First-principles data

* trigonal Al6Y3InSc2N12 (space group No. 157): SCAN (remark: doubtful: it includes the strain energy of another functional's geometry) ΔE_mix vs. P3m1 InYAl2N4 and P3m1 ScYAl2N4 3.005 meV per atom
* GeSiCSn (space group R3m), (11-20) surface, 5.7 Å film: DFT (PBE) mean density of states in a window of roughly ±0.2 eV centred on E_F 0.489 states/eV per atom
* galena (lead sulfide) (space group No. 225), (110) surface plane, slab thickness = 12.5 Å: DFT (PBEsol) average nearest-neighbour interatomic distance 2.752 angstrom, z_max − z_min of the slab's atomic positions 10.46 angstrom, minimum atomic pair distance r_min 2.735 angstrom
* α-chromium, (111) surface plane, slab thickness = 11.4 Å: WC mean density of states in a window of roughly ±0.2 eV centred on E_F 1.030 states/eV per atom
* hexagonal MoW4N5 (space group No. 187), neutral Mo vacancy (V_Mo), 40-atom supercell, elemental reference states: TPSS (remark: doubtful: it includes the strain energy of another functional's geometry) energy of formation -1.0 eV
* monoclinic SiGe3S8 (space group No. 5): DFT (PBEsol) mean atomic volume 23 Å3/atom
* hexagonal close-packed technetium, (0001) surface plane, slab thickness = 13.2 Å: PW91 calculated energy gap 0.0 eV [measured: bulk Tc (hcp, P63/mmc): band gap 0 eV (a metal, no gap)]
* trigonal MoWC (space group No. 156), (11-20) surface plane, slab thickness = 4.5 Å: PET-OMAD-S (machine-learned potential) specific surface energy 3.4 J/m^2
* WSiC2 (space group P63mc): DFT (PBE) (remark: without LO-TO splitting) highest Γ-point phonon frequency 761 cm^-1
* Bi3SbSe2Te4 (space group Pm), sheet, 1 layer: MACE-MPA-0+D3(BJ) (machine-learned potential) ΔE_f -0.2 eV/atom
* monoclinic Zn2Mg4S3Te3 (space group No. 8): PET-OMAD-S (machine-learned potential) G_VRH 15.74 GPa, E_Hill 42.48 GPa, maximum zone-centre vibrational frequency of the computational cell 343.5 cm^-1, ΔE_mix vs. P3m1 Mg2STe and P3m1 Zn2STe 7.355 meV per atom, Poisson's ratio from the Hill-averaged bulk and shear moduli 0.349, polycrystalline longitudinal sound velocity 4.259 km s⁻¹
* trigonal GaInSe2 (space group No. 164), Zn incorporated on the Ga sublattice (Zn_Ga), 1-in-8 doping, with -1.2% equibiaxial strain parallel to (0001): B3LYP calculated electronic gap between occupied and empty levels 0.000 eV